First-principles data

Formula	Symmetry	System	Theory	Remark	Result
tetragonal Mn2Rb3Br7 (100)	I4/mmm	7.9 Å thick	LDA	not the ground state	γ_surf 0.28 J/m²
monoclinic ordered Mg0.25Cd0.5Zn0.25O	C2/m	-	MACE-MPA-0 (machine-learned potential)	-	lowest zone-center optical phonon frequency (negative if imaginary) 93.03 cm-1